{"compound": "Rb₃Ba₂BiI₄", "space_group": "P2/m, no. 10", "method": "r²SCAN", "total magnetic moment per atom [μ_B/atom]": 0.00}